Mn substituting for Al at the Σ7 (321)[1̄11] symmetric tilt grain boundary in CsCl-type NiAl, segregation site: most compressed Al, boundary area per solute atom = 0.92 nm² by DFT-r2SCAN (remark: not checked against measurements) -> solute segregation energy, referenced to a substitutional site in bulk NiAl (negative values favour segregation) 0.12 eV